DFT results

r2SCAN+rVV10 predicts that NH₃ adsorbed on F-terminated Si(111), with one F on each top Si atom (molecularly adsorbed at 0.87 per nm²) (remark: an idealized termination) has a shortest nonbonded distance from adsorbate N to surface Si of 2.88 Å and a largest change in N-H bond length on adsorption of 0.000 Å. r²SCAN gives an O atom (neighbours Ga at 1.85 Å (which has 4 O), Ga at 1.86 Å (4 O), Ga at 1.99 Å (4 O); 3.24 Å from the defect) at an O vacancy holding two H (charge +1; as one H on metal and a hydroxyl; the missing O was bonded to 3 Ga; nearest metals Ga at 1.9 Å, Ga at 1.9 Å, Ga at 2.5 Å, Ga at 3.3 Å and Ga at 3.5 Å) in amorphous Ga2O3 (remark: not checked against measurements; a learned potential made the glass; this form is never the stable one in HSE06) an isotropic ¹⁷O hyperfine coupling of -149 MHz, a principal ¹⁷O hyperfine value (smallest in size) of -137 MHz, a principal ¹⁷O hyperfine value (middle in size) of -138 MHz and a principal ¹⁷O hyperfine value (largest in size) of -173 MHz. HSE gives Ni on Hf's site in monoclinic HfO2 (P21/c) (remark: less sure for a partly filled d or f shell; the host's gap may be too narrow; this method missed its lab check) a transition level above valence band (+2/+1) of 0.65 eV, a transition level below conduction band (+2/+1) of 5.03 eV, a transition level above valence band (+1/-1) of 1.03 eV, a transition level below conduction band (+1/-1) of 4.65 eV, a transition level above valence band (-1/-2) of 1.42 eV and a transition level below conduction band (-1/-2) of 4.27 eV. r2SCAN with semicore states gives a Ga atom (bonded to 4 O at 1.81 to 1.92 Å) in amorphous Ga-Zn-O with Ga:Zn = 1:2 (melt-quench model no. 2, without defects) (remark: such values missed their lab check; a learned potential made the glass) a quadrupole coupling C_Q of ⁷¹Ga of 24.5 MHz. LAK ΔSCF on r2SCAN geometries gives a Zn atom (neighbours O at 1.87, 1.94, 1.96 and 2.37 Å; nearest metal Zn at 2.79 Å; 2.82 Å from the defect) at interstitial H (charge +1; as a hydroxyl; nearest metals Zn at 2.4 Å, Zn at 2.4 Å, In at 2.6 Å, Zn at 2.8 Å and Zn at 2.9 Å) in amorphous In-Ga-Zn oxide (In:Ga:Zn = 3:1:1) (remark: not checked against measurements; a learned potential made the glass; without the cell's charged background, about 0.2 eV higher per unit of positive charge) a core-level Zn 2p binding-energy shift (relative to its element's mean in the defect-free film) of 0.34 eV. B2GP-PLYP-D3(BJ)//ωB97X-D3(BJ) predicts that the gas-phase dissociative electron attachment e⁻ + TeOF → TeF + O⁻ (remark: not checked against measurements) has a thermochemical threshold energy at 0 K of 2.48 eV. HSE06 + Boltzmann transport with a constant mean free path gives Ni₅Sb₂ (C2/m) (r2SCAN-optimized geometry with lattice parameters b < c < a) (remark: not checked against measurements) a transverse orbital magnetoresistance Δρ/ρ (averaged over three axes, with field times mean free path at 100 T nm) of 3.9 %, a transverse orbital magnetoresistance Δρ/ρ (averaged over three axes, with field times mean free path at 1000 T nm) of 75 %, a longitudinal orbital magnetoresistance Δρ/ρ (averaged over three axes, with field times mean free path at 100 T nm) of 2.2 % and a longitudinal orbital magnetoresistance Δρ/ρ (averaged over three axes, with field times mean free path at 1000 T nm) of 33 %. ωB97M-V//PBE0-D3(BJ) predicts that gaseous [MnCl2]2 (remark: spin-contaminated; a ground state's spin is unsure) has a ground-state spin multiplicity of 1. CCSD(T)//ωB97X-D3(BJ) gives gaseous TiCl4 (name: titanium tetrachloride) (remark: not checked against measurements; a large triples correction) a vertical electron affinity of 2.20 eV, an adiabatic electron affinity of 2.73 eV and an anion vertical detachment energy of 3.16 eV. B2GP-PLYP-D3(BJ)//ωB97X-D3(BJ) gives gaseous TiF2(NMe2) (name: (dimethylamido)difluorotitanium) (remark: not checked against measurements) a vertical ionization energy of 7.46 eV, an adiabatic ionization energy of 7.32 eV and a vertical electron affinity of 0.32 eV. LDA on r2SCAN+rVV10 geometries predicts that a free-standing (100) film of 6 cation layers cut from polar orthorhombic (Pca21) Hf0.5Zr0.5O2 (polar axis c, Hf and Zr in alternate planes, with 2 × (O added as a peroxide) on each face per 26 Å² cell) (remark: not checked against measurements) has a surface energy (mean of both faces, relative to the crystal and free O2 at 0 K) of 1.74 J/m², an energy relative to the bulk monoclinic (P21/c) phase and free O2 at 0 K of 503.7 meV per cation, an energy of the crystal that it was cut from relative to the bulk monoclinic (P21/c) phase of 43.3 meV per cation, an energy change from the bare film (per O added as a peroxide, taking up O2, negative if favorable) of -0.069 eV and a vacuum level at the polarization's positive face minus that at its negative face of -0.14 eV. HSE06 ΔSCF on r2SCAN geometries predicts that the (B_Si + Hf_Si) complex in α-quartz silicon dioxide (charge -1, atom: B with 4 O at 1.46 to 1.49 Å, part of the defect) (remark: such values missed their lab check, which had only other elements) has a core-level B 1s binding-energy shift (relative to B on Si's site at charge -1) of -0.40 eV.